Calculations on RuAl₅ (space group R3̄c, no. 167) with PET-OMat-S (machine-learned potential) yield an arithmetic mean of the Voigt and Reuss shear moduli of 44.51 GPa, a Hill-averaged Young's modulus of 117.7 GPa, a single-crystal elastic constant C11 of 171.4 GPa, a single-crystal elastic constant C12 of 66.77 GPa, a single-crystal elastic constant C13 of 78.73 GPa and a single-crystal elastic constant C33 of 208.8 GPa. With DFT-r2SCAN, we obtain for Ti₂Mo₂CN (space group I4̄m2, no. 119) ((100) biaxial strain, ε = +2.4%) a calculated band-gap energy of 0.00 eV.